DFT results

According to HSE, La2AgGa3 in Cm has an E_f of -0.7 eV/atom.